DFT results

Task: estimate the DFT (r2SCAN) result for Al substituting for Si in A15 W3Si in Pm-3n (1 in 8).
Answer: substitution energy E_sub -0.23 eV

Q: What does r2SCAN+D3(BJ) give for the (10-11) surface of MgHfO3 in R-3 (17.5 Å film)?
A: The surface energy per unit area is 1.90 J m-2.